Hf2ZrVO8 (C2/m, no. 12) | MACE-MPA-0 (machine-learned potential) | shear modulus (Hill average) 89.81 GPa | Young's modulus (Hill average) 239.7 GPa | Poisson's ratio (Hill average) 0.334 | longitudinal speed of sound in a polycrystal 6.657 km/s | transverse speed of sound in a polycrystal 3.320 km/s | elastic Debye temperature 504.1 K
Cs6Cr2O5 (Cm), +1% uniaxial strain along [100], other dimensions held | PBE | net moment 0.3 μB per atom